rev-vdW-DF2 gives an ordered monolayer of the alkyne C8H6 (Si-H* + R-C≡CH → Si-CH=CHR*, R = phenyl) on H–Si(100)-2×1 (two H per dimer, one on each Si) (3.38 molecules per nm², 2 per cell) (remark: this kind of calculation missed its lab check) a film thickness from the topmost atom of the uncoated substrate to the topmost atom of the monolayer, ignoring hydrogen of 6.0 Å.